Computed values

We ran DFT-PBEsol on ScGaN2 in Pmc21 and found that its heat of formation is -1.14 eV per atom.